interstitial F at the TiC(111)/4H-SiC(0001) interface, 0.76·10¹⁴ at./cm² | DFT (r2SCAN) (remark: an idealized interface; this method failed its lab check on Si and Ge) | change in electron barrier height upon doping: -0.02 eV
Zr in place of Ga at the interface of Pt(110) on β-Ga2O3(100), 1.89×10¹⁴ per cm² | hybrid DFT (HSE06) (remark: a lone dopant may differ; an idealized interface; the same calculation in r2SCAN failed its lab check on Si and Ge) | change in electron barrier height upon doping: -0.12 eV
S in place of Si at the interface of WSi2(110) on Si(001), 1.12×10¹⁴ per cm² | DFT (r2SCAN) (remark: an idealized interface; this method failed its lab check) | change in electron barrier height upon doping: 0.12 eV
TiN(001)/InP(001) heterojunction with Al replacing In at the interface, 0.72·10¹⁴ at./cm² | DFT (r2SCAN) (remark: the Fermi level reaches a band edge; an idealized interface; this method failed its lab check on Si and Ge) | change in electron barrier height upon doping: 0.01 eV